compound & space group & method & E$_f$ [eV atom⁻¹] & observed \\
\hline
RbUBr$_6$ (rubidium hexabromouranate(V)) & R-3 & r2SCAN+rVV10 & -1.62 & - \\
Ca$_3$Co$_{16}$VO$_{32}$ (calcium cobalt vanadium oxide) & P1 & r2SCAN+U & -1.40 & - \\
B2 nickel monoaluminide & - & DFT-r2SCAN & -0.68 & formation enthalpy -118.4 kJ/mol (cubic, 298 K) \\
CaZn$_2$Ge$_2$ (calcium zinc germanide) & I4/mmm & DFT-r2SCAN & -0.37 & - \\
SSe$_2$Sm$_2$ & Pnma & r2SCAN+rVV10 & -2.27 & - \\
hexagonal antiperovskite Ba$_3$NSb & - & r2SCAN+rVV10 & -1.13 & - \\
Mg3Hg2Se5 & Imm2 & r2SCAN+rVV10 & -0.95 & - \\
intermetallic WRh$_3$ & P6$_3$/mmc & DFT-r2SCAN & -0.28 & - \\
O$_7$SbTl$_3$ & Cmcm & DFT-r2SCAN & -1.03 & - \\
intermetallic SmZnTl & P6$_3$/mmc & DFT-r2SCAN & -0.44 & - \\
intermetallic NbTcBe$_4$ & F-43m & DFT-r2SCAN & -0.44 & - \\
intermetallic Ru$_2$Rh & Cmcm & DFT-r2SCAN & -0.01 & - \\
Li$_{32}$MnTa$_{31}$O$_{64}$ (lithium manganese tantalum oxide) & P-6m2 & DFT-r2SCAN & -2.57 & - \\
orthorhombic perovskite calcium hafnium oxide & - & DFT-PBEsol & -3.43 & formation enthalpy -433 kcal/mol (298 K) \\
ThPd & Pnma & DFT-r2SCAN & -0.77 & - \\
Ga$_3$Li$_2$O$_8$Sb & R-3m & DFT-r2SCAN & -2.03 & - \\
β-indium sesquiselenide & - & rev-vdW-DF2 & -0.48 & In2Se3 (hexagonal): formation enthalpy -343 kJ/mol \\
intermetallic MgWRu$_2$ & Fm-3m & DFT-r2SCAN & -0.18 & - \\
Sc$_3$Ga$_5$O$_{12}$ (scandium gallium oxide) & Cm & DFT-r2SCAN & -2.74 & - \\
AgCuS (copper silver sulfide) & Cmcm & DFT-HSE06 & -0.23 & - \\
intermetallic TiTa$_3$Nb$_3$ & P2$_1$/m & DFT-r2SCAN & 0.02 & - \\
Sn8Be7AgAs16 & No. 82 & r2SCANh & -0.21 & - \\
intermetallic TbAgIn$_2$ & Cmcm & DFT-r2SCAN & -0.45 & - \\
CeCuNP & P4/nmm & DFT-r2SCAN & -1.05 & - \\